r2SCAN+D3(BJ) run on Ti4ZnN2 (Cmcm, orthorhombic), neutral C_i center, 42-atom supercell, elemental reference states finished: energy of formation = 1.13 eV
DFT-LDA run on Mg9In2Al (P4/mmm, tetragonal), neutral N_i center, 48-atom supercell, elemental reference states (remark: doubtful: it includes the strain energy of another functional's geometry) finished: energy of formation = -1.25 eV
SCAN run on HfCoAl5 (P4/mmm, tetragonal), neutral V_Co center, 28-atom supercell, elemental reference states (remark: doubtful: it includes the strain energy of another functional's geometry) finished: energy of formation = 2.24 eV
MACE-MPA-0 (machine-learned potential) run on CaMg11Pd (P-1, triclinic), neutral He_i center, 26-atom supercell, elemental reference states finished: energy of formation = 0.38 eV
r2SCAN+SOC run on tantalum carbosulfide, neutral V_C center in a sheet, 35-atom supercell, elemental reference states (remark: doubtful) finished: energy of formation = 2.24 eV
PET-OMat-S (machine-learned potential) run on W2Cr2CN3 (P-6m2, hexagonal), neutral V_C center, 32-atom supercell, elemental reference states finished: energy of formation = 1.11 eV
HSE06 hybrid DFT run on SrPd4Bi2 (I4/mcm, tetragonal), neutral H_i center, 28-atom supercell, elemental reference states (remark: doubtful: it includes the strain energy of another functional's geometry) finished: energy of formation = 0.45 eV
HSE06+D3(BJ) run on ZrReSe4 (P-1), neutral Zr-on-Re antisite, 36-atom cell, from the pure elements (remark: doubtful: it includes the strain energy of another functional's geometry) finished: energy of formation = -3.77 eV
TM run on TiV2MoO10 (P4, tetragonal), neutral v_O center (next to 1 Mo), 28-atom supercell, elemental reference states (remark: doubtful: it includes the strain energy of another functional's geometry) finished: energy of formation = 4.24 eV
rVV10 run on Ta4MoSSe9 (R3m, rhombohedral), neutral S_Se center (site 1 of 9), 45-atom supercell, elemental reference states finished: energy of formation = -0.61 eV
SevenNet-0 (machine-learned potential) run on ScZr3Pd12 (P4/mmm, tetragonal), neutral Zr_Pd center (site 1 of 5), 32-atom supercell, elemental reference states finished: energy of formation = 1.36 eV
r2SCAN+D3(BJ)-ATM+SOC run on Nb4MoCN4 (P3m1, trigonal), neutral N_C center, 40-atom supercell, elemental reference states (remark: doubtful: it includes the strain energy of another functional's geometry) finished: energy of formation = -1.15 eV
vdW-DF-C09 run on La2MnRh3Sb4 (P-4m2), neutral Sb vacancy (site 3 of 3), 30-atom cell, from the pure elements (remark: doubtful: it includes the strain energy of another functional's geometry) finished: energy of formation = 2.25 eV
DFT (PBEsol) run on SrFeO2Cl (C2/m, monoclinic), neutral V_O center (3-fold site), 30-atom supercell, elemental reference states (remark: not the ground state) finished: energy of formation = 3.08 eV
DFT (PBEsol) run on In6P5Sb (P3m1, trigonal), neutral V_P center (site 5 of 5), 36-atom supercell, elemental reference states finished: energy of formation = 1.43 eV
DFT (PBEsol) run on Ta8Nb5 (P-1), neutral Nb-on-Ta antisite (site 4 of 4), 26-atom cell, Ta-rich finished: energy of formation = 0.00 eV
MACE-MPA-0 (machine-learned potential) run on YbNi4Au (F-43m), neutral Ni vacancy, 24-atom cell, from the pure elements finished: energy of formation = 1.19 eV
HSE06 hybrid DFT run on NaLiBa2H6 (P4/mmm, tetragonal), neutral Ba_Li center, 40-atom supercell, elemental reference states (remark: doubtful: it includes the strain energy of another functional's geometry) finished: energy of formation = 3.38 eV
r2SCAN+SOC run on Ca2BiSb (R3m, rhombohedral), neutral V_Ca center (site 2 of 2), 32-atom supercell, elemental reference states (remark: doubtful: it includes the strain energy of another functional's geometry) finished: energy of formation = 2.73 eV
DFT (PBEsol) run on Cs2Al2P2O9 (P-1, triclinic), neutral V_O center (site 4 of 5), 45-atom supercell, elemental reference states finished: energy of formation = 4.22 eV
optB86b-vdW run on Ta3NbO10 (P1), neutral O vacancy (site 8 of 10), 28-atom cell, from the pure elements (remark: doubtful: it includes the strain energy of another functional's geometry) finished: energy of formation = 6.40 eV
r2SCAN meta-GGA run on Hf2TiN2O3 (Amm2, orthorhombic), neutral Hf_Ti center, 48-atom supercell, elemental reference states (remark: doubtful: two programs disagree under PBEsol) finished: energy of formation = -1.10 eV
r2SCAN meta-GGA run on Zr3Pd3Zn2Al (Amm2), neutral Zn vacancy, 27-atom cell, from the pure elements finished: energy of formation = 1.99 eV
r2SCAN+SOC run on Y2Cu2P3 (P-1), neutral P vacancy (4-fold site), 28-atom cell, from the pure elements (remark: doubtful: it includes the strain energy of another functional's geometry) finished: energy of formation = 3.25 eV